According to r²SCAN+D4, HgP4 [P-3m1] has a formation energy of 0.04 eV/atom.

According to DFT (r2SCAN), PbHf(BO3)2 [R-3] has a formation energy of -2.73 eV/atom.

At the r²SCAN+rVV10 level, BaMg5Pd2 [Immm] shows a formation energy of -0.39 eV/atom.

At the DFT (r2SCAN) level, Mg3Pd4Bi [R-3m] shows a formation energy of -0.58 eV/atom.

At the DFT-PBEsol level, MnFe3Al4 [P4/mmm] shows a formation energy of -0.30 eV/atom.

According to DFT (r2SCAN), TaV3 [Fm-3m] has a formation energy of 0.02 eV/atom.

At the DFT (r2SCAN) level, Ta5NbC6 [C2/m] shows a formation energy of -0.68 eV/atom.

At the DFT (r2SCAN) level, La2Al3Sn [Pmm2] shows a formation energy of -0.63 eV/atom.

According to DFT (r2SCAN), Rb2Zn2O3 [P21/c] has a formation energy of -1.44 eV/atom.

According to DFT (r2SCAN), CaBi3O7 [Pnma] has a formation energy of -1.42 eV/atom.

According to DFT (r2SCAN), In4GeSb2Te [I-42m] has a formation energy of -0.25 eV/atom.

At the DFT (r2SCAN) level, ScTiB4 [P6/mmm] shows a formation energy of -1.01 eV/atom.

According to DFT (r2SCAN), calcium scandium oxide (CaSc2O4) [Pnma] has a formation energy of -3.69 eV/atom.

According to DFT (r2SCAN), L21 ScAg2In has a formation energy of -0.34 eV/atom.

According to DFT (r2SCAN), HfTi2P [Cmcm] has a formation energy of -0.94 eV/atom.

At the HSE06+D3 level, hexagonal Sm(OH)3 shows a formation energy of -2.07 eV/atom. When Sm(OH)3 (P63/m) is measured, the formation enthalpy is -1292 kJ/mol, or -1.913 eV/atom (298.15 K).

According to DFT (r2SCAN), ZnIn2SnSb4 [I-42m] has a formation energy of -0.17 eV/atom.

According to r²SCAN+rVV10, brownmillerite Sr2In2O5 has a formation energy of -2.41 eV/atom.

According to DFT (r2SCAN), ordered Zr0.5Ti0.5Zn [Fm-3m] has a formation energy of -0.26 eV/atom.

According to r²SCAN+U, V4O7F5 [P1] has a formation energy of -2.57 eV/atom.

At the DFT (r2SCAN) level, MoBe [Cmcm] shows a formation energy of -0.23 eV/atom.

According to DFT (r2SCAN), Ti3GeO8 [I-42m] has a formation energy of -2.84 eV/atom.

At the DFT (r2SCAN) level, Ir5Pt [P4/mmm] shows a formation energy of 0.03 eV/atom.

According to hybrid DFT (HSE06), Ca2Si5N8 [Cc] has a formation energy of -1.29 eV/atom.

According to hybrid DFT (HSE06), Sr3Ga4O9 [Cmm2] has a formation energy of -2.40 eV/atom.

According to DFT (r2SCAN), Gd2Zn6Ge3 [P-62m] has a formation energy of -0.44 eV/atom.

According to DFT (r2SCAN), Zr4SiC3 [P63/mmc] has a formation energy of -0.94 eV/atom.

At the hybrid DFT (HSE06) level, Aurivillius-phase strontium bismuth tantalum oxide [Cmc21] shows a formation energy of -2.42 eV/atom.

According to DFT (r2SCAN), Sc2ZrN3 [P-3m1] has a formation energy of -2.13 eV/atom.

According to DFT (r2SCAN), barium metasilicate (BaSiO3) [P-1] has a formation energy of -3.21 eV/atom. Experimentally, BaSiO3 (P212121) has a formation enthalpy of -1618 kJ/mol (298 K).

At the r²SCAN+rVV10 level, RbInTe2 [I4/mcm] shows a formation energy of -0.90 eV/atom.

According to DFT (r2SCAN), Fe3Rh [Fm-3m] has a formation energy of -0.14 eV/atom.